DFT results

According to r2SCAN meta-GGA, LuBiAl2O6 [R3, no. 146] has a lattice parameter a of 5.292 Å and a unit-cell edge length c of 13.00 Å.